Simulation summary

Formula  Space group  Functional  Mass density [g/cc]  Signed distance to the hull of all other phases (positive above) [meV per atom]  Cohesive energy [eV/atom]  DOS(E_F) [per eV per atom]
CuNb4Si  P4/mcc  r²SCAN  7.93  52  6.00  0.85
Al4RhSrSi2  P4/mmm  r²SCAN  4.01  -23  4.45  0.20